Calculated properties

reduced-density amorphous InGaZnO4 (ρ = 5.53 g cm⁻³), O atom (bonded to 2 In, 1 Ga and 1 Zn at 1.87 to 2.41 Å), undefected host, quenched structure no. 4 by HSE06 on r2SCAN geometries (remark: such values missed their lab check; a learned potential made the glass) -> quadrupole coupling C_Q of ¹⁷O -2.39 MHz